DFT results

Q: What does r2SCAN with HSE06 band edges give for Ge_Se in ordered ZnSe₀.₂₅S₀.₇₅ (P-43m, no. 215) (an ordered alloy, in the growth that favours it most, with chemical potentials relative to the elements of 0 eV for Ge and -1.7 eV for Se) (remark: not checked against measurements)?
A: The midgap formation energy is 2.50 eV.

Task: estimate the rev-vdW-DF2 result for the reaction Al(CH3)F* → AlF* + CH3* on Al-terminated D023-ZrAl3(110) (remark: this method puts whole depositions too far uphill).
Answer: reaction energy at infinite separation of the adsorbed species 0.60 eV

Task: estimate the HSE06 hybrid DFT result for Nb on Sc's site in ScAl7N8 (Cm) (an ordered alloy).
Answer: luminescence band width at 300 K for capture of a hole by the defect with charge +1 0.65 eV

Task: estimate the harmonic transition-state theory on RPBE//rev-vdW-DF2 result for the reaction Ti(N(CH3)2)4* → Ti(N(CH3)2)3* + N(CH3)2* on Si-terminated C54-TiSi2(111) precovered with 7.7 CH3 per nm² (1.82 nm² cell) (remark: the surface itself rearranges; the barrier may be too high, as the path starts above the reactants' lowest state; the layer rearranges into a higher form than its reference, and a lower one may exist; may be too fast, as any rise to the separated fragments isn't counted; the reactant is unbound in this method, so this means little).
Answer: log10(k1/s⁻¹), forward step, T = 200 °C -29.9, log10(k1/s⁻¹), forward step, T = 300 °C -22.9 and log10(k1/s⁻¹), forward step, T = 400 °C -18.1

Task: estimate the PBEsol ΔSCF on r2SCAN+rVV10 geometries result for a surface In atom (bonded to 5 O, and to O of the adsorbate; 0.9 Å below the adsorbate-free surface's top heavy atom) beside intact adsorbed EtOH on C-type (bixbyite) In₂O₃(111) without adsorbates (coverage 0.56 per nm²) (remark: its calibration, in a metal, may not carry over).
Answer: In 3d5/2 binding energy (referenced to the vacuum level of the adsorbate-free surface, calibrated to one measured line) 449.24 eV

Task: estimate the TASK on r2SCAN geometries result for α-Ga2O3 (R-3c) with Mo on 1.56% of the Ga sites (6.5×10²⁰ cm⁻³) (periodic array of neutral dopants, at the undoped r2SCAN lattice, no spin-orbit coupling) (remark: not checked against measurements).
Answer: M_rms·V_cell for dopant scattering of electrons (q = 0.59 Å⁻¹, states 1.04 eV from Ec) 37 eV Å³

Q: What does HSE06-D3//r2SCAN+rVV10 give for MoO2Cl2 adsorbed on hydroxylated tetragonal SrTiO3(001), SrO-ended, with 3.3 OH that bridge two Sr and 3.3 lattice OH per nm² (coverage 0.83 per nm², intact) (remark: not checked against measurements; the real surface's reconstruction is left out; the surface is metastable, as it has a lower form; at best metastable, as a reacted form is lower in r2SCAN+rVV10)?
A: The electronic adsorption energy ΔE_ads, exothermic negative is -3.45 eV.

Task: estimate the rev-vdW-DF2 result for SiCl3 adsorbed on Ni-terminated δ-Ni2Si(100) (axes b < a < c) precovered with 7.6 O per nm² (1.05 nm² cell) (remark: the surface itself rearranges; the layer rearranges into a higher form than its reference, and a lower one may exist; the layer has a lower arrangement that the search missed; may include a further rebuilding of the surface).
Answer: d(Cl_ads–Ni_surf), shortest 2.27 angstrom, d(Si_ads–Ni_surf), shortest 2.25 angstrom and r_max(Cl–Si), adsorbate-internal bonds 2.17 angstrom